Calculations on one Ga atom filling a monovacancy 4.5 Å beneath the Ti(0001) surface with r²SCAN+rVV10 on rescaled rev-vdW-DF2 geometries (remark: the same calculation in rev-vdW-DF2 missed its lab check on pure metals; magnetic, but relaxed without spin) yield a substitution energy (Ga taken from gaseous GaH3 minus 3/2 H2, Ti returned to solid Ti) of -2.86 eV.

Calculations on a single Sn-for-Si substitution 5.4 Å under the terminating Sc plane of ScSi(010) (c shortest, b longest axis (c < a < b)) with BEEF-vdW on rescaled rev-vdW-DF2 geometries (remark: the same calculation in rev-vdW-DF2 missed its lab check on pure metals; run without spin, though it may be magnetic) yield a substitution energy (Sn taken from solid α-Sn, Si returned to solid Si) of 1.18 eV.